- Pt5GaP (space group P4/mmm): r2SCAN+rVV10 formation energy per atom -0.49 eV atom⁻¹